Task: estimate the r2SCAN+D3(BJ) result for W on the Ca site in CaGe2O5 (space group P-1) (1 in every 4 substituted) (remark: doubtful: the moment doesn't fit the electron count, so bands are partly filled on this k-mesh).
Answer: net spin moment of the cell 3.058 μB and largest spin moment on one atom 1.611 μB

Q: What does RS-DDH give for Sb substituting for Te (site 1 of 4) in In8Te4Se3S (space group P3m1) (1 in 12) (remark: doubtful)?
A: The net spin moment of the cell is 0.500 μB and the largest spin moment on one atom is 0.122 μB.

Q: What does r2SCAN meta-GGA give for In substituting for Hg in Cu2HgI4 (space group P-42m) (1 in 4)?
A: The net spin moment of the cell is 0.926 μB and the largest spin moment on one atom is 0.226 μB.

Q: What does mBJ give for Bi on the Si site in β-cristobalite silica (space group I-42d) (doped with 12.5% bismuth)?
A: The net spin moment of the cell is 1 μB and the largest spin moment on one atom is 0.193 μB.

Task: estimate the r2SCAN+rVV10 result for N substituting for O (site 3 of 3) in Na2TeO3 (space group P21/c) (1 in 24).
Answer: net spin moment of the cell 1 μB and largest spin moment on one atom 0.657 μB

Q: What does HSE06 hybrid DFT give for a neutral Ni antisite on the S site in MnNiSTe (space group R3m) (periodic cell with 28 atoms) (remark: doubtful)?
A: The net spin moment of the cell is 23.11 μB and the largest spin moment on one atom is 4.358 μB.

Task: estimate the rVV10 result for a neutral Mn antisite on the S site (next to 3 Mn) in Mn3PtS8 (space group R-3m) (periodic cell with 24 atoms) (remark: doubtful: the moment doesn't fit the electron count, so bands are partly filled on this k-mesh).
Answer: net spin moment of the cell 14.19 μB and largest spin moment on one atom 3.053 μB

Q: What does DFT (PBEsol) give for Zn on the Ga site in InGaAsSb (space group P3m1) (1 in every 9 substituted) (remark: doubtful)?
A: The net spin moment of the cell is 0.382 μB and the largest spin moment on one atom is 0.022 μB.